Calculated properties

LDA predicts that the (11-20) face of hexagonal gallium phosphide (5.7 Å thin film) has an IP of 5.9 eV. Measurements on GaP (F-43m) find an ionisation energy of 6.01 eV. PBEsol predicts that the (010) face of Sc2TiSiO7 (Cm, monoclinic) (13.1 Å thin film) has an IP of 6.2 eV. HSE06@PBE predicts that a sheet of CdCl2 (R-3m) (1 layer) has an IP of 8.9 eV. HSE06+D3(BJ) predicts that a 2D form of bismuth telluride (R-3m, rhombohedral) (2-layer) has an IP of 5.2 eV. Measurements on Bi2Te3 (R-3m) find an ionisation energy of 5.3 eV (photoemission threshold). PBE gives the (100) face of zhangpeishanite (BaFCl) (11.1 Å thin film) an IP of 6.1 eV. r2SCAN+rVV10 predicts that a 2D form of boron phosphide (Fmm2, orthorhombic) (thickness 1 layer) has an IP of 5.3 eV. PBE gives the (11-20) surface of GaAl3P2Sb2 (R3m) (8.3 Å film) an IP of 5.1 eV. PBE+rVV10L predicts that the (11-20) surface of InAlPAs (R3m) (4.0 Å film) has an IP of 5.5 eV.